DFT results

amorphous In-Ga-Zn-O (In:Ga:Zn = 3:2:1), In atom (bonded to 7 O at 2.10 to 2.39 Å), defect-free, quenched sample 6 by HSE06 on r2SCAN geometries (remark: such values missed their lab check, which had only other elements; a learned potential made the glass) => quadrupole coupling C_Q of ¹¹⁵In 194 MHz
amorphous oxide of In and Ga in the atomic ratio 3:1, In atom (bonded to 5 O and 1 H; to 6 O without the defect; 2.12 Å from the defect) at an O vacancy holding one H (charge +1; as H on metal; the missing O was bonded to 4 In; nearest metals In at 2.2 Å, In at 2.3 Å, In at 2.3 Å, In at 2.4 Å and In at 3.6 Å) by r2SCAN meta-GGA (remark: such values missed their lab check, which had only other elements; a learned potential made the glass; the sign means little, as η is near 1) => quadrupole coupling C_Q of ¹¹⁵In -245 MHz, field-gradient asymmetry η 0.91
amorphous-phase InGaZnO4, In atom (bonded to 5 O; 3.27 Å from the defect) at interstitial H (charge +1; as a hydroxyl; nearest metals In at 2.5 Å, Zn at 2.5 Å, Zn at 2.5 Å, Ga at 2.8 Å and Zn at 3.1 Å) by r2SCAN meta-GGA (remark: such values missed their lab check, which had only other elements; a learned potential made the glass) => quadrupole coupling C_Q of ¹¹⁵In 188 MHz, field-gradient asymmetry η 0.10
amorphous In-Ga-Zn-O (In:Ga:Zn = 4:1:1), In atom (bonded to 5 O; 3.91 Å from the defect) at an O vacancy holding two H (charge 0; as two H on metals; the missing O was bonded to 3 In and 1 Zn; nearest metals In at 2.2 Å, Zn at 2.2 Å, In at 2.3 Å, In at 2.5 Å and Ga at 3.2 Å) by r2SCAN meta-GGA (remark: such values missed their lab check, which had only other elements; a learned potential made the glass) => quadrupole coupling C_Q of ¹¹⁵In 167 MHz, field-gradient asymmetry η 0.87
amorphous oxide of In and Zn in the atomic ratio 2:1, In atom (bonded to 5 O; to 6 O without the defect; 2.74 Å from the defect) at an O vacancy holding one H (charge +1; as H on metal; the missing O was bonded to 4 In and 1 Zn; nearest metals Zn at 2.1 Å, In at 2.3 Å, In at 2.3 Å, In at 2.5 Å and In at 2.7 Å) by LAK on r2SCAN geometries (remark: such values missed their lab check, which had only other elements; a learned potential made the glass) => quadrupole coupling C_Q of ¹¹⁵In 238 MHz
amorphous In-Ga-Zn-O (In:Ga:Zn = 3:1:1), In atom (bonded to 6 O; 3.95 Å from the defect) at an O vacancy with one H 2.7 Å away (charge -1; as H on metal; the missing O was bonded to 2 In and 1 Ga; the metals nearest to the vacant site are In at 1.5 Å, Ga at 1.7 Å, In at 2.9 Å, Zn at 3.2 Å and In at 3.3 Å) by HSE06 on r2SCAN geometries (remark: such values missed their lab check, which had only other elements; a learned potential made the glass; metals trap two of the electrons, and in HSE06 such forms are almost never as stable as charge +1; includes a lasting rearrangement of the glass) => quadrupole coupling C_Q of ¹¹⁵In 155 MHz
amorphous oxide of In and Ga in the atomic ratio 2:1, In atom (bonded to 5 O; to 6 O without the defect; 3.32 Å from the defect) at interstitial H (charge -1; as H on metal; nearest metals In at 1.7 Å, In at 2.7 Å, In at 2.9 Å, In at 3.3 Å and In at 3.4 Å) by LAK on r2SCAN geometries (remark: such values missed their lab check, which had only other elements; a learned potential made the glass; usually not the lowest form at this charge; includes a lasting rearrangement of the glass) => quadrupole coupling C_Q of ¹¹⁵In 311 MHz
amorphous In-Ga-Zn-O (In:Ga:Zn = 10:1:1), In atom (neighbours O at 2.03, 2.07, 2.14, 2.21 and 2.28 Å; nearest metal In at 3.08 Å; 2.16 Å from the defect) at an O vacancy (charge +2; the missing O was bonded to 4 In; nearest metals In at 2.1 Å, In at 2.2 Å, In at 2.5 Å, In at 2.6 Å and Zn at 3.4 Å) by HSE06 on r2SCAN geometries (remark: such values missed their lab check, which had only other elements; a learned potential made the glass) => quadrupole coupling C_Q of ¹¹⁵In -339 MHz, field-gradient asymmetry η 0.67
amorphous oxide of In and Ga in the atomic ratio 1:1, In atom (bonded to 5 O; 3.60 Å from the defect) at interstitial H (charge -1; as H on metal; nearest metals In at 1.8 Å, In at 2.1 Å, Ga at 2.7 Å, In at 3.2 Å and Ga at 3.4 Å) by r2SCAN meta-GGA (remark: such values missed their lab check, which had only other elements; a learned potential made the glass; usually not the lowest form at this charge; includes a lasting rearrangement of the glass) => quadrupole coupling C_Q of ¹¹⁵In 196 MHz, field-gradient asymmetry η 0.27
amorphous In-Ga oxide (In:Ga = 1:2), In atom (bonded to 5 O; to 6 O without the defect; 3.05 Å from the defect) at interstitial H (charge +1; as a hydroxyl; nearest metals Ga at 2.4 Å, Ga at 2.5 Å, In at 3.0 Å, Ga at 3.2 Å and Ga at 3.3 Å) by LAK on r2SCAN geometries (remark: such values missed their lab check, which had only other elements; a learned potential made the glass; includes a lasting rearrangement of the glass) => quadrupole coupling C_Q of ¹¹⁵In 247 MHz
amorphous oxide of In and Zn in the atomic ratio 5:1, In atom (bonded to 6 O; to 5 O without the defect; 3.50 Å from the defect) at interstitial H (charge -1; as a hydroxyl; nearest metals Zn at 2.2 Å, In at 2.4 Å, In at 2.5 Å, In at 2.7 Å and In at 3.1 Å) by r2SCAN meta-GGA (remark: such values missed their lab check, which had only other elements; a learned potential made the glass; the structure isn't a minimum in HSE06; it may ionize in a larger cell; metals trap two of the electrons, and in HSE06 such forms are almost never as stable as charge +1; includes a lasting rearrangement of the glass) => quadrupole coupling C_Q of ¹¹⁵In -251 MHz, field-gradient asymmetry η 0.81
amorphous In2O3, In atom (bonded to 6 O at 2.12 to 2.31 Å) (the lower in coupling of 2 such), defect-free, quenched sample 6 by HSE06 on r2SCAN geometries (remark: such values missed their lab check, which had only other elements; a learned potential made the glass) => quadrupole coupling C_Q of ¹¹⁵In -165 MHz
amorphous In-Ga-Zn-O (In:Ga:Zn = 1:4:1), In atom (bonded to 5 O at 2.04 to 2.44 Å), defect-free, quenched sample 6 by r2SCAN meta-GGA (remark: such values missed their lab check, which had only other elements; a learned potential made the glass) => quadrupole coupling C_Q of ¹¹⁵In -284 MHz, field-gradient asymmetry η 0.84
amorphous oxide of In and Ga in the atomic ratio 1:5, In atom (bonded to 6 O; to 5 O without the defect; 2.57 Å from the defect) at interstitial H (charge +1; as a hydroxyl; nearest metals Ga at 2.5 Å, In at 2.6 Å, Ga at 2.6 Å, In at 2.6 Å and Ga at 2.7 Å) by HSE06 on r2SCAN geometries (remark: such values missed their lab check, which had only other elements; a learned potential made the glass) => quadrupole coupling C_Q of ¹¹⁵In 223 MHz
amorphous oxide of In and Zn in the atomic ratio 1:1, In atom (bonded to 6 O; 2.51 Å from the defect) at an O vacancy with one H 4.1 Å away (charge -1; as H on metal; the missing O was bonded to 2 In and 2 Zn; the metals nearest to the vacant site are Zn at 1.6 Å, In at 1.8 Å, In at 2.5 Å, In at 3.1 Å and Zn at 3.3 Å) by HSE06 on r2SCAN geometries (remark: such values missed their lab check, which had only other elements; a learned potential made the glass; metals trap two of the electrons, and in HSE06 such forms are almost never as stable as charge +1) => quadrupole coupling C_Q of ¹¹⁵In 126 MHz
amorphous In-Ga-Zn-O (In:Ga:Zn = 2:1:2), In atom (bonded to 5 O; to 6 O without the defect; 3.90 Å from the defect) at an O vacancy holding one H (charge -1; as H on metal; the missing O was bonded to 1 In, 1 Ga and 1 Zn; nearest metals Ga at 1.8 Å, Zn at 1.9 Å, Zn at 2.5 Å, In at 2.7 Å and Ga at 3.6 Å) by LAK on r2SCAN geometries (remark: such values missed their lab check, which had only other elements; a learned potential made the glass; it may ionize in a larger cell; metals trap two of the electrons, and in HSE06 such forms are almost never as stable as charge +1) => quadrupole coupling C_Q of ¹¹⁵In -180 MHz
amorphous oxide of In and Zn in the atomic ratio 1:2, In atom (bonded to 6 O; to 5 O without the defect; 3.39 Å from the defect) at interstitial H (charge -1; as H on metal; nearest metals Zn at 1.8 Å, In at 2.0 Å, In at 2.1 Å, Zn at 2.9 Å and Zn at 2.9 Å) by LAK on r2SCAN geometries (remark: such values missed their lab check, which had only other elements; a learned potential made the glass; usually not the lowest form at this charge; includes a lasting rearrangement of the glass) => quadrupole coupling C_Q of ¹¹⁵In -134 MHz